First-principles data

DD-PBE0 on HSE06 geometries predicts that the (Sc_Al–Ge_Al) defect complex in wurtzite AlN (P6_3mc, no. 186) (charge 0, spin 1/2, about C1 symmetry, nucleus: N with 2 Al at 1.84 to 1.86 Å, 1 Ge at 1.89 Å and 1 Sc at 2.08 Å, 1.89 Å from the atom with the most spin) (remark: this charge is never the stable one) has a ¹⁴N isotropic hyperfine coupling constant of 35.7 MHz, a ¹⁴N anisotropic hyperfine constant b (A∥ = a + 2b) of 5.16 MHz and a Voronoi spin population of the atom of 0.108 electrons.